First-principles data

gas-phase dissociative electron attachment e⁻ + AgCp → Ag + Cp⁻
functional: ωB97M-V//ωB97X-D3(BJ)
remark: not checked against measurements
thermodynamic threshold (T = 0 K): -0.22 eV

gas-phase dissociative electron attachment e⁻ + AcOEt → CH3CH2OCO⁻ + CH3, parent molecule: ethyl acetate
functional: B2GP-PLYP-D3(BJ)//ωB97X-D3(BJ)
remark: not checked against measurements
thermodynamic threshold (T = 0 K): 2.68 eV

gas-phase electron-impact dissociative ionization e + SO(OH)₂ → SO(OH)⁺ + OH + 2e, parent molecule: sulfurous acid
functional: CCSD(T)//ωB97X-D3(BJ)
remark: not checked against measurements
thermodynamic threshold (T = 0 K): 11.88 eV

gas-phase ion-pair formation e⁻ + isoprene → CH2CHCCH2⁺ + CH3⁻ + e⁻, parent molecule: 2-methyl-1,3-butadiene
functional: r²SCAN-D4//ωB97X-D3(BJ)
remark: not checked against measurements
thermodynamic threshold (T = 0 K): 11.20 eV

F⁻ + WO₂⁺ ion-pair channel of gas-phase WO₂F under electron impact
functional: PBE0-D3(BJ)//ωB97X-D3(BJ)
remark: not checked against measurements
thermodynamic threshold (T = 0 K): 11.69 eV

electron-induced dipolar dissociation (DD) of an isolated CN molecule into N⁺ and C⁻, parent molecule: cyano radical
functional: ωB97M-V//ωB97X-D3(BJ)
remark: not checked against measurements
thermodynamic threshold (T = 0 K): 20.67 eV

dissociative electron attachment to gas-phase Mo(OH)₃ producing Mo(OH)₂⁻ and OH
functional: CCSD(T)//ωB97X-D3(BJ)
remark: not checked against measurements
thermodynamic threshold (T = 0 K): 3.59 eV

electron-impact dissociative attachment of GeFI₂ gas forming GeI₂ and F⁻
functional: r²SCAN-D4//ωB97X-D3(BJ)
remark: not checked against measurements
thermodynamic threshold (T = 0 K): 0.31 eV